crystal	system	method	remark	result
wurtzite AlN	complex of interstitial hydrogen and interstitial hydrogen, charge 0, atom: Al with 1 H at 1.85 Å and 4 N at 1.88 to 1.93 Å, 1.8 Å from the defect	HSE06 ΔSCF on r2SCAN geometries	such values missed their lab check, which had only other elements	Al 2p core-level binding energy shift from the defect-free crystal 0.19 eV
H-terminated Si(100)-(2×1), one H per dimer atom	etch step (*Si)2(*SiH)SiH + H2O2(g) → (*Si)(*SiH)SiH(OH) + *Si(OH) (H2O2 breaking the Si-Si back bond), surface area of 1.18 nm² per cell	ωB97M-V//r2SCAN+rVV10	not checked against measurements	adsorption energy before reaction (negative if bound) -0.30 eV; ΔE from the separated reactants to the product -4.27 eV
clean Mo(110)	etch step SF6(g) → 4 F (each on 3 Mo) + SF2 (on 2 Mo) (SF6 breaking its S-F bond), surface area of 1.12 nm² per cell	RPBE//r2SCAN+rVV10	not checked against measurements	adsorption energy before reaction (negative if bound) 0.17 eV; ΔE from the separated reactants to the product -7.70 eV
pristine TiN(100)	reaction Mo(NMe2)4 → C8H23MoN4* + H* (by C-H scission, on the surface's metal atoms; Mo(NMe2)4 = tetrakis(dimethylamido)molybdenum), A = 1.16 nm² per cell	r2SCAN+rVV10	this method missed its lab check on barriers; crowded by its periodic images; the path was followed in a higher electronic state	energy barrier with respect to the adsorbed state 0.31 eV; transition-state energy relative to the separated reactants -2.96 eV
Σ3 (112)[1-10] symmetric tilt grain boundary in bcc Ta	-	DFT (PBEsol)	not checked against measurements	work of separation 5.66 J/m^2
O vacancy with added N near the interface of monoclinic HfO2(001) on amorphous SiO2	0.2 Å from interface 1 in m-HfO<sub>2</sub>	DFT (r2SCAN)	one site in one model; a metastable level in HSE06; the same calculation in HSE06 missed its lab check	CTL (0/-1) relative to the m-HfO<sub>2</sub> VBM 1.44 eV
amorphous Al<sub>2</sub>O<sub>3</sub> with 7.2 OH per 100 Å² of surface	MoOCl4 adsorbed on a full inhibitor layer of acetic acid (bound by AcOH + OH* → C2H3O2* + H2O; 5.4 per nm²), less one molecule per cell,, A = 1.11 nm² per cell	optB88-vdW//r2SCAN+rVV10	not checked against measurements; includes a rearrangement of the surface; one patch of a glass that a learned potential made; the reference layer relaxed to a lower form; the slab has a lower form	molecular ΔE<sub>ads</sub> (negative for binding) -0.99 eV
one W atom on a free-standing 1H-MoSe<sub>2</sub> monolayer with a top-bottom Se vacancy pair at the closest possible separation	adsorbed state, relaxed	r2SCAN+rVV10	this method missed its lab check	distance from the sheet's mid-plane 1.45 Å
clean Cu(111)	RuO4 adsorbed on a full inhibitor layer of butylphosphonic acid (bound by BuPO3H2 → PC4H10O3* + ½ H2; 5.4 per nm²), A = 1.48 nm² per cell	transition-state theory on optB88-vdW//r2SCAN+rVV10	not checked against measurements; the adsorbed precursor is ionized, so this holds only at about one per cell; with estimated vibrations	Arrhenius desorption activation energy of the intact molecule at 250 °C 0.44 eV; log10 k<sub>des</sub> (k<sub>des</sub> in s⁻¹) for desorption of the intact molecule at 150 °C 10.1; log10 k<sub>des</sub> (k<sub>des</sub> in s⁻¹) for desorption of the intact molecule at 250 °C 11.1; log10 k<sub>des</sub> (k<sub>des</sub> in s⁻¹) for desorption of the intact molecule at 350 °C 11.8
monoclinic (P21/c) HfO2 with Al on 3.12% of the cation sites and Nb on 3.12% of the cation sites	stress-free, one quasi-random Hf30AlNbO64 cell	DFT (PBEsol)	not checked against measurements	shortest cell edge in the pseudocubic setting 5.083 Å; intermediate pseudocubic lattice parameter 5.151 Å; long-axis lattice parameter of the pseudocubic cell 5.269 Å
methylated amorphous SiO2 (a model of SiOCH), with 2.8 Si-CH3 and 1.4 OH per nm², carrying the product of O-H* + Ru(PhEt)(Et-chd) → O-Ru(PhEt)(Et-chd·H)*	reaction Ru(PhEt)(Et-chd·H)* + H2 → Ru(Et-chd·H)(H2)* + PhEt (with further changes of bonds), 1.45 nm² cell, gas at 10 Pa	transition-state theory on HSE06-D3(BJ)//r2SCAN+rVV10	not checked against measurements; a lower path may exist; a structure isn't fully relaxed; an unconfirmed saddle; one patch of a glass that a learned potential made; other bonds change too; the saddle may be that of another motion; the slab may have a lower form; with estimated vibrations	base-10 logarithm of the reverse rate coefficient in s⁻¹ at 250 °C -1.4
the gas-phase dissociative electron attachment e⁻ + Mo(tBu)F5 → Mo(tBu)F4⁻ + F	-	ωB97M-V//ωB97X-D3(BJ)	not checked against measurements	0 K thermochemical limit for the reaction 0.42 eV